Simulation summary

[MS1] Kr in Fm-3m, No. 225, at 8 gigapascals (remark: doubtful): hole mass (harmonic mean over directions) = 1.031 m_e
[optPBE-vdW] VPt3 in I4/mmm, on the lattice of VRu3: density of states within about 0.2 eV of the Fermi level = 0.970 states/eV per atom, mean Fermi velocity = 3.008 10⁵ m/s
[DFT-HSE06] Ga5N2P2As in Imm2, No. 44, -1% [010] uniaxial strain: calculated band gap = 1.23 eV
[DFT (LDA)] La2Cu6In in P-3m1: calculated band gap = 0.00 eV